crystal, space group, case, theory, remark, result
TaPt2Se4STe, Cm, -, rVV10, -, DOS within ~0.4 eV of EF 0.391 states/eV per atom; VRH shear modulus G 23.69 GPa; VRH Young's modulus 60.23 GPa; highest phonon frequency at q = 0 for the cell used in the calculation 289.1 cm-1; TaPt2Se5Te–TaPt2S5Te mixing energy (Cm endmembers as reference) 3.948 meV/atom; isotropic Poisson ratio (VRH) 0.271
Pb2Zn2STe3, Pm, -, WC, doubtful: it includes the strain energy of another functional's geometry, formation energy -0.34 eV atom⁻¹
Cd2Pb2SSe3, P3m1, -, GGA-PBEsol, without LO-TO splitting, highest optical phonon frequency at Γ 220 cm-1
BaIrPdO6, P312, -2.4% biaxial (0001) strain at constant perpendicular cell length, LAK, -, largest local spin magnetic moment μ_spin 1.595 μB
SrPd4O8, R-3m, -, r2SCAN+rVV10, -, formation energy -0.85 eV atom⁻¹
Ag3Au2Sn, C2, -, AM05, -, formation energy -0.08 eV atom⁻¹
Cd3PBr2Cl, Pm, -, GGA-PBEsol, -, electron band mass 0.19 m_e
Hf2ZrTa3Ti6, Cmmm, cell parameters taken from Hf2ZrTa3Mn6, r2SCAN meta-GGA, -, softest optical mode frequency at q = 0 (negative if unstable) 29.44 cm-1
WRh, P4/nmm, -, GGA-PBEsol, -, mass density 16.30 g/cm³; mean nearest-neighbour (NN) spacing 2.673 Å; unit-cell edge length a 3.831 Å; unit cell dimension c 7.960 Å; average of the 12 shortest interatomic distances from the Rh site 2.725 Å
SrAl2Te2Se2, Pnc2, -, MACE-MPA-0+D3(BJ) (machine-learned potential), -, VRH shear modulus G 18.67 GPa; VRH Young's modulus 46.40 GPa; highest phonon frequency at q = 0 for the cell used in the calculation 385.0 cm-1; SrAl2Te4–SrAl2Se4 mixing energy (P4/nbm endmembers as reference) 20.95 meV/atom; isotropic Poisson ratio (VRH) 0.243; longitudinal sound velocity vl (polycrystalline) 3.503 km s⁻¹
IrRh7, Fm-3m, -, DFT-LDA, -, calculated electronic band gap 0.00 eV
Rb2KAt3, P-3m1, -, r2SCAN meta-GGA, -, "softest optical mode frequency at q = 0 (negative if unstable) 31.51 cm-1; direction-averaged optical dielectric constant 2.948; n_avg (long-wavelength limit, mean over directions) 1.717; optical anisotropy Δn (ne − no) 0.001"
cubic double perovskite Ba2LuBiO6, -, -, MACE-MPA-0 (machine-learned potential), -, formation energy -2.61 eV atom⁻¹
Cd5SSe4, R3m, -, Stillinger-Weber (force field), -, volume 27.1 Å³/atom
CaF2-type nickel disilicide, -, -, r2SCAN meta-GGA, -, softest optical mode frequency at q = 0 (negative if unstable) 318.0 cm-1
chalcopyrite silver aluminum ditelluride, -, +0.8% (110) biaxial strain, r2SCAN meta-GGA, -, low-frequency dielectric constant 9.6
Zr2Fe2Al, Immm, -1.5% uniaxial strain along [100], revTPSS, -, DOS within ~0.2 eV of EF 0.735 states/eV per atom
ScHf2B6, P6/mmm, -, r2SCAN+rVV10, doubtful: it includes the strain energy of another functional's geometry, formation energy -1.06 eV atom⁻¹
SnGe4Si, P3m1, -, PET-OMAD-S (machine-learned potential), -, volume 24.1 Å³/atom
ZrGaAl2, I4/mmm, pressurized to 20 GPa, DFT-LDA, -, DOS within ~0.2 eV of EF 0.286 states/eV per atom; average band velocity magnitude at EF 6.810 10⁵ m/s
TlCdFI2, P21/m, -, rVV10, -, softest optical mode frequency at q = 0 (negative if unstable) 30.42 cm-1
MgInAl, Imma, -, PET-OMAD-S (machine-learned potential), -, softest optical mode frequency at q = 0 (negative if unstable) -72.37 cm-1
YZn3As3, P63/mmc, -, SOGGA11, doubtful: it includes the strain energy of another functional's geometry, formation energy -0.66 eV atom⁻¹
MoRuAu, I4mm, -, OFR2, -, formation energy 0.23 eV atom⁻¹